Q: What does LDA give for Al$_{4}$NiSi$_{2}$Y (R$\bar{3}$m) (remark: doubtful: it includes the strain energy of another functional's geometry)?
A: The energy of formation is -0.5 eV per atom.

Task: estimate the PBEsol result for Co$_{2}$Nb$_{3}$Si$_{4}$W (C2).
Answer: energy of formation -0.7 eV per atom